{"formula": "α-cristobalite SiO2(101) surface with 4.9 single silanol groups per nm²", "case": "C atom (in C3H9O2Si; bonded to 3 H and Si) of the adsorbed product of the step O-H* + SiMe(OMe)3 → O-SiMe(OMe)2* + MeOH, adsorbate coverage of 0.61 per nm²", "xc": "PBEsol ΔSCF on r2SCAN+rVV10 geometries", "remark": "its lab check passed, but had no case like this; the product may have lower forms", "C 1s binding energy (referenced to the vacuum level of the adsorbate-free surface, calibrated to one measured line) [eV]": 290.58}